When Mo8SSi15 (space group P4mm, #99) is calculated with r2SCAN, the ΔHf is -0.4 eV per atom.
We ran r2SCAN on GaMo3Si5 (space group C2, #5) and found that its ΔHf is -0.4 eV per atom.
When CGa2Mn3 (space group P4_132, #213) is calculated with r2SCAN, the ΔHf is -0.1 eV per atom.
When Hg2InNaS4 (space group I-42m, #121) is calculated with r2SCAN, the ΔHf is -0.6 eV per atom.
When Mn4NiSb4 (space group I4/m, #87) is calculated with r2SCAN, the ΔHf is -0.2 eV per atom.
When BN3Zn3 (space group P4/mmm, #123) is calculated with r2SCAN, the ΔHf is -0.1 eV per atom.
We ran r²SCAN+rVV10 on AgC4N3 (space group Ima2) and found that its ΔHf is 0.5 eV per atom.
We ran r²SCAN+rVV10 on GeHfSe4 (space group P2_1/c, #14) and found that its ΔHf is -0.8 eV per atom.
When Mo5OsSi12 (space group C2/m) is calculated with r2SCAN, the ΔHf is -0.4 eV per atom.
When BeLa2O2Si (space group P6_3/mmc, #194) is calculated with r2SCAN, the ΔHf is -2.3 eV per atom.
We ran r²SCAN+rVV10 on Cl2CsO2V (space group Pnma, #62) and found that its ΔHf is -2.2 eV per atom.
We ran r2SCAN on Dy15H4O15F11 (space group Cm) and found that its ΔHf is -3.8 eV per atom.